Computed values

non-crystalline InGaZnO4, O atom (bonded to 2 Ga and 1 Zn; 3.54 Å from the defect) at interstitial H (charge -1; as a hydroxyl; nearest metals Ga at 2.5 Å, Ga at 2.5 Å, Zn at 2.6 Å, Zn at 3.0 Å and In at 3.3 Å)
functional: r2SCAN
remark: such values missed their lab check; a learned potential made the glass; it may ionize in a larger cell; metals trap two of the electrons, and in HSE06 such forms are almost never as stable as charge +1; includes a lasting rearrangement of the glass
quadrupole coupling C_Q of ¹⁷O: 5.60 MHz
field-gradient asymmetry η: 0.23